DFT results

reduced-density amorphous InGaZnO4 (ρ = 4.75 g cm⁻³), O atom (bonded to 1 In, 1 Ga and 1 Zn; 2.54 Å from the defect) at interstitial H (charge -1; as a hydroxyl; nearest metals Zn at 2.3 Å, Ga at 2.3 Å, In at 2.6 Å, In at 2.8 Å and In at 2.8 Å) by r2SCAN (remark: not checked against measurements; a learned potential made the glass; it may ionize in a larger cell; metals trap two of the electrons, and in HSE06 such forms are almost never as stable as charge +1; includes a lasting rearrangement of the glass; without the cell's charged background, about 0.2 eV higher per unit of positive charge; with the core hole its sign may differ) → initial-state contribution to the O 1s binding energy shift from the average over O atoms in the defect-free film -0.37 eV, initial-state oxygen 1s core-electron binding energy minus that of the same atom without the defect -0.35 eV